1. zircon-type EuCrO4: r²SCAN N(EF) 0.58 per eV per atom
2. TaCr2Si6 [C222]: r²SCAN N(EF) 0.14 per eV per atom
3. BaCu2Ga3 [Cmcm]: r²SCAN N(EF) 0.22 per eV per atom
4. Rb2AmTa2O7 [I4/mmm]: r²SCAN N(EF) 0.22 per eV per atom
5. NbNi4 [Imma]: r²SCAN N(EF) 0.39 per eV per atom
6. CaSc3Pd4 [R-3m]: r²SCAN N(EF) 0.54 per eV per atom
7. SrMg5Si2 [Immm]: r²SCAN N(EF) 0.27 per eV per atom
8. Nd2MgNi2 [P4/mbm]: r²SCAN N(EF) 0.69 per eV per atom
9. YCoBN [P4/nmm]: r²SCAN N(EF) 0.23 per eV per atom
10. Hf4Cu2In5 [P2/m]: r²SCAN N(EF) 0.55 per eV per atom
11. Ti3BBi [Cmcm]: r²SCAN N(EF) 0.68 per eV per atom
12. La2Mg3 [P4/mmm]: r²SCAN N(EF) 0.71 per eV per atom
13. SrMg5Ir2 [Immm]: r²SCAN N(EF) 0.35 per eV per atom
14. Pd5Ag [Cmmm]: r²SCAN N(EF) 1.20 per eV per atom
15. NiGeP [Pmn21]: r²SCAN N(EF) 0.15 per eV per atom
16. ordered Ba3GeI1.5Cl0.5 [C2/m]: r2SCAN+rVV10 N(EF) 0.13 per eV per atom
17. CaAu5Al [I-4m2]: r²SCAN N(EF) 0.33 per eV per atom
18. MoCrIr2 [P4/mmm]: r²SCAN N(EF) 0.71 per eV per atom
19. Zr4NbGa3 [I4/mcm]: r²SCAN N(EF) 0.64 per eV per atom
20. TiNi3Pt4 [I4/mmm]: r²SCAN N(EF) 0.96 per eV per atom
21. CaBi2 [I41/amd]: r2SCAN+rVV10 N(EF) 0.29 per eV per atom
22. KCuAm2Se4 [Cmcm]: r2SCAN+rVV10 N(EF) 0.64 per eV per atom
23. Ti2TaIr [P42/mmc]: r²SCAN N(EF) 0.68 per eV per atom
24. Hf4CuP [P4/mcc]: r²SCAN N(EF) 0.79 per eV per atom